Computed values

Within DFT-LDA, ordered NaMgSb0.5As0.5 in P4/nmm ((2+2) SL) is found to have a mean electron effective mass of 0.10 m_e.

Within r2SCAN meta-GGA, Ag5Al in P-62m is found to have a resistivity times mean free path, ρλ (along c) of 9.136 10⁻¹⁶ Ω m².

Within r²SCAN0+SOC, BaScSe2F in P4/mmm is found to have a theoretical smallest direct gap of 2.963 eV.

Within r2SCAN meta-GGA, ordered Cd0.5Zn0.5Sn0.5Ge0.5S2 in Pm (remark: doubtful) is found to have a mean electronic relative permittivity of 8.135 and a long-wavelength refractive index (mean over directions) of 2.852.